Compound	System	Functional	Remark	Depth of the bulk conduction band minimum below the vacuum level of the positive polar face [eV]	χ (bulk CBM, P⁻ surface) [eV]
isolated slab with 4 metal-atom layers built from bulk ferroelectric Pca21 HfO2 in the (011) orientation	polar along c, added OH⁻/H⁺ ion pairs at 1 per 37 Å² cell, anion on the positive face and cation on the negative	one-shot HSE06 on r²SCAN+rVV10 orbitals and geometries	not checked against measurements; sensitive to the arrangement of H; the k-mesh can miss a band edge	1.84	0.68